Computed values

| Crystal | Symmetry | Theory | Remark | Energy of mixing from CuHg2AlTe4 and CuHg2AlSe4 in the Pmn21 structure [meV/atom] |
|---|---|---|---|---|
| Cu2Hg4Al2TeSe7 | Pm | r2SCAN-L | doubtful: it includes the strain energy of another functional's geometry | 7.322 |